Computed values

## LiMgN [F-43m]
DFT-r2SCAN results
cell volume per atom: 10.2 Å^3/atom

## WBe [Pm-3m]
DFT-PBE results
cell volume per atom: 12.1 Å^3/atom

## GdRbSe2 [R-3m, rhombohedral]
DFT-PBE results
formation energy from the elements: -1.75 eV per atom

## Cr2NiP [I-4]
DFT-r2SCAN results
cell volume per atom: 12.4 Å^3/atom

## CrLaOS2 [Pnma, orthorhombic]
DFT-PBE results
volumetric mass density: 5.08 g/cc
energy above the lowest-energy combination of other phases: 5 meV per atom
atomisation energy per atom: 5.46 eV per atom

## YBi2O3Cl3 [P21/m]
r2SCAN+rVV10 results
formation energy from the elements: -2.19 eV per atom

## AcLuCl6 [P3, trigonal]
r2SCAN+rVV10 results
cell volume per atom: 26.7 Å^3/atom

## Sn2IrRhTi2 [P21/m, monoclinic], no spin
r2SCAN+rVV10 results
formation energy from the elements: -0.53 eV per atom

## NiGd2 [Pnma, orthorhombic]
DFT-PBE results
volumetric mass density: 8.58 g/cc
energy above the lowest-energy combination of other phases: 23 meV per atom
atomisation energy per atom: 4.31 eV per atom
density of states at the Fermi energy: 1.02 per eV per atom

## VCuKO4 [I-4, tetragonal]
DFT-r2SCAN results
maximum atomic magnetic moment μ_max: 0.64 Bohr magnetons
magnetization: 0.00 T
FM stabilisation energy against the most favourable competing order: -11 meV per magnetic atom

## ReOF5 [P-1, triclinic], scheme: MBD-FI, parts: molecules
PBE+MBD-FI results
atomic volume (PBE+MBD-FI): 16.02 Å^3/atom
dispersion-corrected DFT lattice energy E_lat (PBE+MBD-FI): 38.5 kJ/mol

## Pt3ErSi [P4mm, tetragonal]
DFT-PBE results
volumetric mass density: 14.54 g/cc
energy above the lowest-energy combination of other phases: -15 meV per atom
density of states at the Fermi energy: 0.47 per eV per atom